Crystal, Case, Theory, Remark, Thermochemical threshold energy at 0 K [eV]
gas-phase dissociative ionization e⁻ + Ta(vinyl)Cl4 → Ta(vinyl)Cl3⁺ + Cl + 2 e⁻, -, B2GP-PLYP-D3(BJ)//ωB97X-D3(BJ), not checked against measurements, 10.54
reaction SnFCl3(g) + e⁻ → SnCl3(g) + F⁻(g), -, r2SCAN-D4//ωB97X-D3(BJ), not checked against measurements, 1.24
electron-induced dipolar dissociation of gaseous InH2 into H⁻ and InH⁺, -, r2SCAN-D4//ωB97X-D3(BJ), not checked against measurements, 8.76
the gas-phase dissociative electron attachment e⁻ + GeCl(NH2) → GeCl + NH2⁻, -, CCSD(T)//ωB97X-D3(BJ), not checked against measurements, 3.06
reaction CH3CHFCH3(g) + e⁻ → CH3CHFCH2(g) + H⁻(g), parent molecule: 2-fluoropropane, r2SCAN-D4//ωB97X-D3(BJ), not checked against measurements, 3.47
electron-induced dipolar dissociation of gaseous ScHCl2 into H⁻ and ScCl2⁺, -, B2GP-PLYP-D3(BJ)//ωB97X-D3(BJ), not checked against measurements, 9.55
gas-phase dissociative electron attachment e⁻ + TaMeCl4 → TaMeCl3⁻ + Cl, -, r2SCAN-D4//ωB97X-D3(BJ), not checked against measurements; a ground state's spin is unsure, 2.68
gas-phase DI channel e⁻ + SFCl → 2e⁻ + SF⁺ + Cl, -, CCSD(T)//ωB97X-D3(BJ), not checked against measurements, 12.85
the gas-phase dissociative electron attachment e⁻ + CFBrI → CFBr⁻ + I, -, CCSD(T)//ωB97X-D3(BJ), not checked against measurements, -0.05
MoF2Cl2⁻ + Cl dissociation channel of electron attachment to an isolated MoF2Cl3 molecule, -, CCSD(T)//ωB97X-D3(BJ), not checked against measurements; a large triples correction, -0.37
the gas-phase dissociative ionization e⁻ + Sb(OH)3 → Sb(OH)2⁺ + OH + 2 e⁻, -, r2SCAN-D4//ωB97X-D3(BJ), not checked against measurements, 11.17
electron-induced dipolar dissociation of gaseous AlH(SiH3) into H⁻ and Al(SiH3)⁺, -, ωB97M-V//ωB97X-D3(BJ), not checked against measurements, 8.62
gas-phase dissociative electron attachment e⁻ + Si(iBu)Cl2 → SiCl2⁻ + iBu, -, PBE0-D3(BJ)//ωB97X-D3(BJ), not checked against measurements, 0.77
"e + Au(PH3) → PH3+ + Au- + e (ion-pair production, gas phase)", -, B2GP-PLYP-D3(BJ)//ωB97X-D3(BJ), not checked against measurements, 8.46
gas-phase DI channel e⁻ + TaF(OH) → 2e⁻ + Ta(OH)⁺ + F, -, ωB97M-V//ωB97X-D3(BJ), not checked against measurements; a ground state's spin is unsure, 13.48
electron-induced dipolar dissociation of gaseous BH2(CF3) into H⁻ and BH(CF3)⁺, -, B2GP-PLYP-D3(BJ)//ωB97X-D3(BJ), not checked against measurements, 12.86
the gas-phase dissociative ionization e⁻ + BMe2(CH2tBu) → BMe2⁺ + CH2tBu + 2 e⁻, -, ωB97M-V//ωB97X-D3(BJ), not checked against measurements, 10.19
gas-phase dissociative electron attachment e⁻ + AlCl3(PMe3) → AlCl2(PMe3)⁻ + Cl, -, r2SCAN-D4//ωB97X-D3(BJ), not checked against measurements, 4.10
the gas-phase ion-pair formation e⁻ + ZrF2Cl2 → ZrFCl2⁺ + F⁻ + e⁻, -, ωB97M-V//ωB97X-D3(BJ), not checked against measurements, 11.12
gas-phase dissociative electron attachment e⁻ + Ga(Me-amd) → Ga⁻ + Me-amd, "Me-amd: N,N'-dimethylacetamidinato", r2SCAN-D4//ωB97X-D3(BJ), not checked against measurements; an atom's spin-orbit lowering may be too small, 3.11
gas-phase dissociative electron attachment e⁻ + BMe(NEt2) → BMe + NEt2⁻, -, PBE0-D3(BJ)//ωB97X-D3(BJ), not checked against measurements, 3.71
gas-phase dissociative ionization e⁻ + SnMe3(CH2Ph) → SnMe2(CH2Ph) + CH3⁺ + 2 e⁻, -, r2SCAN-D4//ωB97X-D3(BJ), not checked against measurements, 12.77
gas-phase DI channel e⁻ + HOCO → 2e⁻ + C(OH)⁺ + O, parent molecule: hydroxyformyl radical, ωB97M-V//ωB97X-D3(BJ), not checked against measurements, 14.46
the gas-phase ion-pair formation e⁻ + Rh(Me-amd) → Rh⁺ + Me-amd⁻ + e⁻, "Me-amd: N,N'-dimethylacetamidinato", ωB97M-V//ωB97X-D3(BJ), not checked against measurements; a ground state's spin is unsure; an atom's spin-orbit lowering may be too small, 8.44